Crystal & Space group & Method & Computed gap of one spin [eV] \\
\hline
SrVMnP₂ & I4̄m2 & HSE06 & 1.17 \\
Sr₂ZnFeO₆ & Fm3̄m & HSE06 & 1.23 \\
EuCuAs & P6₃/mmc & HSE06 & 0.65 \\
Fr₃Mn₂O₈ & R3̄m & HSE06 & 3.76 \\